Calculated properties

| formula | space group | case | theory | remark | result |
|---|---|---|---|---|---|
| tetragonal AgLaMgY (110) surface | P4mm | 5.3 Å slab | DFT-HSE06 | doubtful: it includes the strain energy of another functional's geometry | surface energy 0.9 J/m² |
| rhombohedral CoLa2Si (11-20) surface | R3m | 4.0 Å slab | DFT-PBEsol | - | work function 3.2 eV |